First-principles data

A surface Ir atom (bonded to H and 9 Ir, and to Si of the adsorbate; 0.2 Å above the adsorbate-free surface's top heavy atom; one of 4 alike) beside reacted Si2H6 (split into H2Si2 (on Ir) and 4 × H (on Ir)) on adsorbate-free Ir (111) facet (at a coverage of 0.98/nm²) was studied in r2SCAN+rVV10 (remark: other products may be lower), where its length of the Ir–H bond equals 1.60 Å, its shortest Ir-Ir bond distance equals 2.64 Å, its length of the longest iridium–iridium bond equals 2.90 Å and its r(Ir_surf–Si_ads) equals 2.32 Å.